DFT results

r2SCAN meta-GGA gives the (112̄0) surface plane of trigonal BiIn₂NiPd [P3m1, No. 156] (d_slab = 4.5 Å) an average nearest-neighbour interatomic distance of 2.633 Å, a film thickness measured between the outermost atomic centers of 3.485 Å and a shortest interatomic contact of 2.597 Å.

r2SCAN meta-GGA predicts that sulfur replacing oxygen (next to 1 Fe) in orthorhombic FeK₂NaO₃ [Cmme, No. 67] (1 out of 12) has a substitutional energy of 1.25 eV.

MS0 gives Cd substituting for In in InGa3 [P4mm] (1 in 8) (remark: doubtful: it includes the strain energy of another functional's geometry) a substitutional energy of 0.03 eV.

HISS predicts that trigonal ordered Hf₀.₇₅Zr₀.₂₅S₁.₇₅Te₀.₂₅ [P3m1, No. 156] (remark: doubtful) has an electronic DOS in a window of about ±0.4 eV centered on the Fermi energy of 0.112 states/eV per atom.

r²SCAN+rVV10 gives a two-dimensional crystal of monoclinic ordered Sn₀.₅Ge₀.₅In₂Te₄ [C2/m, No. 12] (1-layer) an E_vac − EF of 5.22 eV.

HSE06 hybrid DFT predicts that gallium replacing aluminum in tetragonal Al₂MgSe₄ [P4̄2m, No. 111] (1 out of 8) has a substitutional energy of 0.76 eV.

r2SCAN meta-GGA predicts that the (110) surface plane of cubic KNa₂P [Fm3̄m, No. 225] (d_slab = 10.1 Å) has a valence band maximum below the vacuum level of 2.60 eV.

DFT-LDA gives a neutral tellurium vacancy (site 1 of 6) in triclinic scandium(III) telluride [P1̄, No. 2] (40-atom supercell) a maximum atom-resolved spin moment of 0.000 Bohr magnetons.

LAK gives Mg6Pd2AlGa [Pmm2] (remark: doubtful: it includes the strain energy of another functional's geometry) an energy relative to the composition-weighted average of Mg₃PdGa and Mg₃PdAl in their Pmmn forms of 0.330 meV atom⁻¹.

DFT-LDA predicts that the (110) surface plane of orthorhombic cesium peroxide [Cmce, No. 64] (d_slab = 8.0 Å) (remark: doubtful: it includes the strain energy of another functional's geometry) has a γ_surf of 0.37 J/m^2.

HSE06 hybrid DFT predicts that the (001) surface plane of orthorhombic BNZr₂ [Cmcm, No. 63] (d_slab = 8.0 Å) (remark: doubtful: it includes the strain energy of another functional's geometry) has a γ_surf of 2.74 J/m^2.

r²SCAN+rVV10 predicts that antimony replacing selenium (site 4 of 5) in monoclinic HfSe₁₀Sn₄ [C2/m, No. 12] (1 out of 20) (remark: doubtful: it includes the strain energy of another functional's geometry) has a substitutional energy of 1.76 eV.

MACE-MPA-0 (machine-learned potential) gives rhombohedral ordered Sr₃Si₀.₅Ge₀.₅N₃ [R3, No. 146] an enthalpy of formation of -0.82 eV per atom.

r2SCAN meta-GGA predicts that the (112̄0) surface plane of trigonal CuLaS₂ [P3m1, No. 156] (d_slab = 12.1 Å) has an average nearest-neighbour interatomic distance of 2.419 Å, a film thickness measured between the outermost atomic centers of 10.56 Å and a shortest interatomic contact of 2.247 Å.

r2SCAN meta-GGA gives the (101̄0) surface plane of trigonal Ni₅Pt [P3̄m1, No. 164] (d_slab = 6.6 Å) a γ_surf of 2.17 J/m^2.

DFT (PBEsol) gives tetragonal Fe₄NiPt₃ [I4/mmm, No. 139] an electronic DOS in a window of about ±0.4 eV centered on the Fermi energy of 0.802 states/eV per atom, a near-EF spin polarization of -30.26 %, a highest Gamma-point phonon wavenumber of the calculated cell of 266.0 cm⁻¹, a maximum atom-resolved spin moment of 2.762 Bohr magnetons, a MAE per atom (> 0 for easy axis) of 0.944 meV atom⁻¹ and a magnetocrystalline anisotropy energy density (positive for an easy axis) of 11.80 MJ/m³.

In experiments on Fe (Fm-3m), the ordered moment is 0.7 μB (γ, for Fe, neutron diffraction). WC predicts that fcc Fe [Fm-3m] has an electronic DOS in a window of about ±0.4 eV centered on the Fermi energy of 1.348 states/eV per atom, a near-EF spin polarization of -43.90 % and a maximum atom-resolved spin moment of 2.641 Bohr magnetons.

DFT (PBEsol) gives trigonal Bi₂PdSn₃Sr₃ [P31m, No. 157] an electronic DOS in a window of about ±0.4 eV centered on the Fermi energy of 0.477 states/eV per atom.

HSE06+D3 predicts that hexagonal ClSbSe [P6₃mc, No. 186] has a lattice constant a of 3.975 Å, a c-axis length of 12.58 Å, a ρ_calc of 4.556 g/cm³, an average nearest-neighbour interatomic distance of 2.791 Å and an average layer-to-layer distance of 6.290 Å.

DFT (PBEsol) predicts that Zn2Ta3NbN8 [R-3m] (remark: doubtful: the cell and its end members may not have kept one structure) has an energy relative to the composition-weighted average of ZnTa₂N₄ and ZnNb₂N₄ in their Fd3̄m forms of 0.610 meV atom⁻¹.

HSE06 hybrid DFT predicts that a neutral germanium-on-aluminum antisite (11-fold site) in trigonal Al₆Ge₂Pd [P31m, No. 157] (27-atom supercell) has an electronic DOS in a window of about ±0.4 eV centered on the Fermi energy of 0.265 states/eV per atom.

DFT (PBEsol) gives the (100) surface plane of orthorhombic AlNi₂Tm₂ [Immm, No. 71] (d_slab = 4.1 Å) a net magnetic moment μ of 0.50 Bohr magnetons per atom.

r2SCAN meta-GGA gives the (110) surface plane of tetragonal Rh₅W₄Zn [P4/mmm, No. 123] (d_slab = 7.8 Å) a γ_surf of 3.07 J/m^2.

DFT (PBEsol) gives hexagonal BaKSb [P6₃/mmc, No. 194] a modulus of rigidity (Hill average) of 14.46 GPa, an E_VRH of 36.37 GPa, an elastic tensor component C11 of 45.66 GPa, an elastic tensor component C12 of 24.81 GPa and an elastic tensor component C13 of 9.23 GPa.